We ran rev-vdW-DF2 on the O-transfer step from adsorbed CF3C(O)2CHC(O)O to the Cu(111) surface, CF3C(O)2CHC(O)O* → CF3C(O)2CHCO* + O* and found that its transition-state C–O bond length for the bond being broken is 2.04 Å, its ν‡ (magnitude of the imaginary frequency, fixed slab) is 255 cm⁻¹, its total net Bader charge of the adsorbed species in the TS geometry is -2.07 e and its E_ZPE(TS) − E_ZPE(IS) is -0.07 eV.
When the O-transfer step from adsorbed CHCHCO to the Rh(211) surface, CHCHCO* → CHCHC* + O* is calculated with rev-vdW-DF2, the transition-state C–O bond length for the bond being broken is 1.95 Å, the ν‡ (magnitude of the imaginary frequency, fixed slab) is 399 cm⁻¹, the total net Bader charge of the adsorbed species in the TS geometry is -1.04 e and the E_ZPE(TS) − E_ZPE(IS) is -0.06 eV.